1. hydroxylated α-Al2O3(0001), with 15.3 bridging OH per nm², Cl atom (in Cl3Hf; bonded to Hf; accepting an H bond from O; Cl-Hf 2.40 Å; one of 2 alike) of the adsorbed product of the step O-H* + HfCl4 → O-HfCl3* + HCl, coverage 0.73 per nm²: PBEsol ΔSCF on r2SCAN+rVV10 geometries (remark: not checked against measurements; the product may have lower forms) Cl 2p3/2 binding energy shift relative to Cl bonded to Hf in gas-phase HfCl4 -3.24 eV
2. rutile GeO2 [P42/mnm], vacancy of Ge, charge -3, spin 1/2, about C1 symmetry, nucleus: O with 2 Ge at 1.77 to 1.78 Å, 2.79 Å from the atom with the most spin: r2SCAN on HSE06 geometries (remark: in a test radical the isotropic part was over 25% off the all-electron value) Fermi contact hyperfine coupling a_iso of ¹⁷O -11.5 MHz, anisotropic ¹⁷O hyperfine coupling constant b (A∥ = a + 2b) -6.69 MHz
3. the gas-phase reaction CH3N(CH3)CHCHN(CH3)CH3 → CH3N(CH3)CHCHNCH3 + CH3: a collision-limit estimate on r2SCAN-D4//PBE0-D3(BJ) with Lindemann falloff (remark: not checked against measurements) log10 of the upper-bound rate coefficient in s⁻¹ (300 °C, 100 Pa N2 buffer gas) 1.1
4. diamond cubic Si [Fd-3m], vacancy of Si next to interstitial Li, charge +1, spin 1, about Cs symmetry: DD-PBE0 on HSE06 geometries (remark: such values missed their lab check; not corrected for spin contamination; values under 150 MHz may be the supercell's) spin-spin dipolar zero-field splitting parameter D 1035 MHz, magnitude of the zero-field splitting parameter E (spin-spin contribution only) 29 MHz
5. initially bare Ir(111), after adsorbing 3.9 Cl per nm², removal of one surface atom as Ir(g), 0.76 nm² cell: RPBE//r2SCAN+rVV10 (remark: not checked against measurements; an upper bound) energy of removal at the most favourable site found, using surface ligands where any are needed 6.84 eV
6. amorphous SiO2 with 4.1 OH/nm², reaction [C4H9O3P]H* + HfCl4 → [C4H9O3P]HfCl3* + HCl at a full inhibitor layer of butylphosphonic acid (bound by BuPO3H2 + OH* → PC4H10O3* + H2O; 3.4 per nm²), 1.45 nm² of surface per supercell: ωB97M-V//r2SCAN+rVV10 (remark: not checked against measurements; an unconfirmed saddle; one patch of a glass that a learned potential made; the slab has a lower form) transition-state energy relative to the separated reactants -1.27 eV, activation barrier from the adsorbed state 0.96 eV
7. K3Au5Pb [Imma], r2SCAN structure, axes a < c < b: r2SCAN meta-GGA ballistic-limit conductance per cross-sectional area, current crossing the (001) plane 0.132 ×10¹⁵ S/m², ballistic-limit conductance per cross-sectional area, current crossing the (100) plane 0.234 ×10¹⁵ S/m², ballistic-limit conductance per cross-sectional area, current crossing the (010) plane 0.104 ×10¹⁵ S/m², ballistic-limit conductance per cross-sectional area, current crossing the (110) plane 0.230 ×10¹⁵ S/m², ballistic-limit conductance per cross-sectional area, current crossing the (101) plane 0.212 ×10¹⁵ S/m², ballistic-limit conductance per cross-sectional area, current crossing the (011) plane 0.129 ×10¹⁵ S/m²
8. wurtzite AlN [P63mc], B on Al's site next to Li on Al's site, in its lowest form at each charge: DD-r2SCAN (remark: not checked against measurements) lowest principal value of the defect elastic dipole, q = -1, Fermi energy at the valence-band maximum (expansion positive) -14.6 eV, middle eigenvalue of the elastic dipole tensor, charge state -1, EF at the valence band maximum (positive for lattice expansion) -5.7 eV, largest eigenvalue of the defect force-dipole tensor at charge -1, with the Fermi level at the valence band edge (positive when the defect expands the lattice) -1.9 eV
9. a-InGaO (In:Ga = 1:1), O atom (bonded to 1 In and 2 Ga; 3.05 Å from the defect) (the higher in shift of 2 such) at an O vacancy (charge +2; the missing O was bonded to 1 In and 2 Ga; nearest metals In at 2.1 Å, Ga at 2.2 Å, Ga at 2.3 Å, Ga at 2.7 Å and Ga at 3.2 Å): r2SCAN meta-GGA (remark: not checked against measurements; a learned potential made the glass; includes a lasting rearrangement of the glass; without the cell's charged background, about 0.2 eV higher per unit of positive charge; with the core hole its sign may differ) initial-state oxygen 1s core-electron binding energy minus its mean value in the film without defects -0.11 eV, initial-state O 1s core-level binding energy shift relative to the same atom in the defect-free structure -0.09 eV
10. interstitial O in amorphous InGaZnO4 of low density (5.53 g/cm³): r2SCAN meta-GGA (remark: a learned potential made the glass; not checked against measurements, and a related check on crystals missed) σ of ε(0/-2) over sites 0.23 eV, SD over sites of the (0/-2) CTL above the VBM 0.29 eV
11. SrRh6As4 [No. 187], r2SCAN-optimized geometry: PBEsol + Boltzmann transport with a constant mean free path (remark: not checked against measurements) transverse ordinary magnetoresistance Δρ/ρ0 (three-axis mean, B × mean free path = 100 T·nm) 1.3 %, transverse ordinary magnetoresistance Δρ/ρ0 (three-axis mean, B × mean free path = 1000 T·nm) 39 %, orbital Δρ∥/ρ0 averaged over three axes at Bℓ = 100 T·nm 0.70 %, orbital Δρ∥/ρ0 averaged over three axes at Bℓ = 1000 T·nm 15 %
12. *NH2N → *NH2 + *N over Mo(110): RPBE//rev-vdW-DF2 barrier height from the adsorbed reactant to the transition state 0.52 eV
13. clean TiN(100) surface, reaction [C4H3S]* + Ru(EtCp)2 → EtCp* + [C4H3S]Ru(EtCp)* (Ru(EtCp)2 = bis(ethylcyclopentadienyl)ruthenium) at a full inhibitor layer of thiophene (bound by thiophene → C4H3S* + ½ H2; 3.9 per nm²), less one molecule per cell,, 1.78 nm² periodic slab, gas held at 10 Pa: transition-state theory on optB88-vdW//r2SCAN+rVV10 (remark: not checked against measurements; from a constrained structure, not a true saddle; with estimated vibrations) log10 k_fwd (k_fwd in s⁻¹, adsorbed reactant) at 250 °C -21.9
14. reaction NH3* + Br* → NH2* + HBr* on Si-terminated NbSi2(10-12): r2SCAN+rVV10//rev-vdW-DF2 (remark: the same calculation in rev-vdW-DF2 missed its lab check) activation energy relative to the separately adsorbed reactants 1.37 eV
15. free-standing (011) slab of monoclinic (P21/c) HfO2 with 8 cation layers, under +1.5% biaxial strain, clean surfaces: one-shot HSE06 on r2SCAN+rVV10 orbitals and geometries (remark: not checked against measurements; the k-mesh can miss a band edge) electron affinity from the bulk CBM, averaged over both surfaces 1.28 eV
16. bare Ru(0001), ordered monolayer of the carboxylic acid C13H26O2 (R-COOH → RCOO* + ½ H2, R = dodecyl), 3.97 molecules per nm², 1 per cell: r2SCAN+rVV10 on rev-vdW-DF2 geometries (remark: not checked against measurements) per-molecule reaction energy ΔEr (from the uncoated surface and gaseous reactant, ΔEr < 0 favorable) -2.39 eV, Φ_bare 5.17 eV
17. gaseous Ni(SiH3)Cp: ωB97X-D3(BJ) μ 3.24 D
18. SrSnO3 perovskite, monodomain Pnma phase, (110) film biaxially strained by -2%, pseudocubic setting with a ≤ b, fixed-strain response at 0 K: r2SCAN+rVV10 with PBEsol's Born charges and ε∞ (remark: not checked against measurements) large-signal out-of-plane permittivity over ±1 MV/cm 16.0, out-of-plane ΔP at 1 MV/cm 1.33 μC/cm2, volumetric energy storage density (ESD) at 1 MV/cm applied across the film thickness 0.68 J/cm³
19. excess La atom in non-crystalline SiO2, charge: +1, configurational average over supercells: r2SCAN+rVV10 on r2SCAN geometries (remark: the same calculation in r2SCAN missed its lab check; a learned potential made the glass; a lower path may be missing; an electronic state is unsure; a saddle is unconfirmed) activation barrier for moving 10 Å from the ground-state site 2.83 eV
20. gas-phase dissociative electron attachment e⁻ + TiEtCl3 → TiEtCl2⁻ (rearranged) + Cl: B2GP-PLYP-D3(BJ)//ωB97X-D3(BJ) (remark: not checked against measurements) thermodynamic threshold (T = 0 K) 3.01 eV
21. formation of SiH* and an adsorbed chlorine atom from SiHCl* on silicon-terminated C49-type TiSi2(021) (Miller indices for a < c < b): RPBE//rev-vdW-DF2 (remark: not checked against measurements) reaction energy with each species adsorbed separately -0.45 eV
22. gaseous WO2F2, name: difluorodioxotungsten: binary-encounter-Bethe (BEB) theory on Hartree-Fock orbitals with an ωB97M-V threshold (remark: not checked against measurements; Hartree-Fock's electronic state may differ from DFT's) Maxwellian electron-impact ionization rate coefficient at Te = 2 eV 3e-17 m³/s, Maxwellian electron-impact ionization rate coefficient at Te = 3 eV 4.1e-16 m³/s, Maxwellian electron-impact ionization rate coefficient at Te = 5 eV 4.2e-15 m³/s, Maxwellian electron-impact ionization rate coefficient at Te = 10 eV 3.2e-14 m³/s
23. amorphous multicomponent oxide with In, Ga and Zn cations in a mole ratio of 1:4:1, O atom (bonded to 1 In, 1 Ga and 1 Zn; 3.76 Å from the defect) at interstitial H (charge -1; as a hydroxyl; nearest metals Ga at 2.4 Å, Zn at 2.5 Å, Zn at 2.5 Å, Ga at 2.8 Å and In at 3.0 Å): r2SCAN meta-GGA (remark: not checked against measurements; a learned potential made the glass; it may ionize in a larger cell; metals trap two of the electrons, and in HSE06 such forms are almost never as stable as charge +1; without the cell's charged background, about 0.2 eV higher per unit of positive charge; with the core hole its sign may differ) initial-state oxygen 1s core-electron binding energy minus its mean value in the film without defects -0.08 eV, initial-state O 1s core-level binding energy shift relative to the same atom in the defect-free structure 0.08 eV
24. wurtzite-type AlN with zinc substituted on 25% and tantalum on 12.5% of the cation sites, cell and ions relaxed to zero stress, one Al30Zn12Ta6N48 SQS cell, single ferroelectric domain: DFT-LDA (remark: not checked against measurements) piezoelectric coefficient e33 1.98 C/m², piezoelectric coefficient e31 -0.52 C/m², piezoelectric coefficient e15 -0.30 C/m², e31,eff of a substrate-clamped thin film -1.39 C/m²